Computed values

We ran PET-OMAD-S+D3(BJ) (machine-learned potential) on Au_Cd in CdPbTe₂ in No. 160 (on 1 of 7 sublattice sites) and found that its substitution energy is 0.81 eV. When Pd_Co in fluorite-type CoSi₂ in No. 225 (on 1 of 8 sublattice sites) is calculated with GGA-PBE, the substitution energy is 0.74 eV. When Sn_Zn (site 1 of 2) in MgS₃Zn₂ in No. 156 (in-plane biaxial strain of +1%, (0001) orientation (pseudocubic {111}), 1-in-8 substitution) is calculated with PBE+D3(BJ) (remark: doubtful: it includes the strain energy of another functional's geometry), the substitution energy is 1.94 eV. When P_C in As₂CSc₂Sr₂ in No. 187 (on 1 of 4 sublattice sites) is calculated with GGA-PBEsol, the substitution energy is -3.34 eV. We ran GGA-PBEsol on Ga substituting for Al in RuCuAl4 in I422 (1 in 16) and found that its substitution energy is 0.20 eV. When Zr_In in AlGaIn₂O₆ in No. 187 (on 1 of 6 sublattice sites) is calculated with PET-OMat-S (machine-learned potential), the substitution energy is -4.06 eV. We ran MACE-MPA-0 (machine-learned potential) on Ti substituting for Zr in monoclinic ZrO2 in P21/c (1 in 8) and found that its substitution energy is 1.40 eV. When In_Si (site 4 of 4) in IrPt₃Si₄ in No. 6 (on 1 of 16 sublattice sites) is calculated with PET-OMat-S (machine-learned potential), the substitution energy is 1.21 eV. We ran r²SCAN on Mo substituting for Ti in HfZr2TiSi4 in Pm (1 in 4) and found that its substitution energy is 1.31 eV. When vanadium on the tantalum site in C₂SiTa in No. 156 (on 1 of 9 sublattice sites) is calculated with r²SCAN, the substitution energy is -0.12 eV. When In substituting for Si (site 2 of 2) in SiGe in P63mc (1 in 16) is calculated with AM05 (remark: doubtful: it includes the strain energy of another functional's geometry), the substitution energy is 0.97 eV. When I_Se (site 1 of 3) in As₂Sb₂Se₃Te₃ in No. 8 (on 1 of 9 sublattice sites) is calculated with MACE-MPA-0+D3(BJ) (machine-learned potential), the substitution energy is 0.05 eV. When Sn_Mo in Mo₂N₄TaW in No. 187 (on 1 of 8 sublattice sites) is calculated with optB88-vdW (remark: doubtful: it includes the strain energy of another functional's geometry), the substitution energy is 4.13 eV. When Cl_S (site 1 of 3) in ordered ZnS₀.₇₅Se₀.₂₅ in No. 156 (on 1 of 12 sublattice sites) is calculated with LDA, the substitution energy is 1.66 eV. We ran PET-OMat-S (machine-learned potential) on B_Si in sinoite (N₂OSi₂) (on 1 of 12 sublattice sites) and found that its substitution energy is 2.01 eV. When In substituting for Ag in Ag3Li3Ga2 in P-6m2 (1 in 9) is calculated with MACE-MPA-0 (machine-learned potential), the substitution energy is 0.02 eV. We ran GGA-PBEsol on Al substituting for Fe in ScTaFe2 in Fm-3m (1 in 16) and found that its substitution energy is 0.60 eV. When As_Se in BiSbSeTe₂ in No. 160 (on 1 of 7 sublattice sites) is calculated with rSCAN (remark: doubtful: it includes the strain energy of another functional's geometry), the substitution energy is 1.30 eV. When Bi_As in α-As (on 1 of 32 sublattice sites) is calculated with LDA (remark: doubtful: it includes the strain energy of another functional's geometry), the substitution energy is 0.36 eV. We ran SevenNet-l3i5 (machine-learned potential) on C_N (site 2 of 2) in β-N₄Si₃ (on 1 of 16 sublattice sites) and found that its substitution energy is 3.68 eV. When Ge_Be in Be₄NiSi in No. 216 (on 1 of 16 sublattice sites) is calculated with RPBE (remark: doubtful: it includes the strain energy of another functional's geometry), the substitution energy is 2.78 eV. When Ga_C in CO₄Si in No. 20 (on 1 of 4 sublattice sites) is calculated with GGA-PBEsol, the substitution energy is 0.24 eV. When Bi_S in ordered GaTe₀.₇₅S₀.₂₅ in No. 156 (on 1 of 4 sublattice sites) is calculated with PBE+D3(BJ), the substitution energy is 1.45 eV. We ran r2SCAN+D3(BJ) on P substituting for S (site 1 of 3) in TaMoS3Se in P3m1 (1 in 12) and found that its substitution energy is 2.24 eV. We ran GGA-PBEsol on Pr_Mn in MnO₃Zn in No. 155 (on 1 of 8 sublattice sites) and found that its substitution energy is -3.40 eV. We ran MACE-MPA-0 (machine-learned potential) on Mg_In in Al₂GaInN₄ in No. 156 (on 1 of 4 sublattice sites) and found that its substitution energy is -1.45 eV. When Al_Ni in L10 CuNi (on 1 of 16 sublattice sites) is calculated with MACE-MPA-0 (machine-learned potential), the substitution energy is -1.51 eV. We ran GGA-PBEsol on Mo substituting for Ta in Li2TaNbO6 in R3 (1 in 4) and found that its substitution energy is 3.77 eV. When C_N (next to 3 Al and 1 Ga) in AlGa₅N₃P₃ in No. 156 (on 1 of 9 sublattice sites) is calculated with r²SCAN (remark: doubtful), the substitution energy is 2.13 eV. We ran LDA on As_Se in ordered MoSe₀.₅Te₁.₅ in No. 187 (on 1 of 6 sublattice sites) (remark: doubtful: it includes the strain energy of another functional's geometry) and found that its substitution energy is 1.06 eV. When Si_C in CSnZr₂ MAX phase (on 1 of 8 sublattice sites) is calculated with GGA-PBE, the substitution energy is 2.12 eV. We ran GGA-PBEsol on Fe_Mn in GeMnPd in No. 189 (on 1 of 9 sublattice sites) and found that its substitution energy is 0.33 eV.